| Formula | Space group | Case | Functional | Result |
|---|---|---|---|---|
| AgNiZn2 | P4/mmm | cell parameters taken from RhNiZn2 | PBEsol | direction-averaged ρλ 7.468 10⁻¹⁶ Ω m²; in-plane ρλ product 7.285 10⁻¹⁶ Ω m²; (ρλ)_c 7.863 10⁻¹⁶ Ω m² |
| Mg2MnHgTe4 | P3m1 | cell parameters taken from Mg2CdHgTe4 | HSE06 | highest spin moment of any atom 4.695 μB |
| LuH2S2Cl | P21/m | - | PBEsol | lowest optical-branch frequency at the BZ center (negative for an imaginary mode) 63.53 cm⁻¹; average ε∞ 4.629; long-wavelength index of refraction (isotropic average) 2.152 |
| MoPt | P4/mmm | - | r2SCAN+rVV10 | in-plane ρλ product 6.189 10⁻¹⁶ Ω m²; (ρλ)_c 9.122 10⁻¹⁶ Ω m² |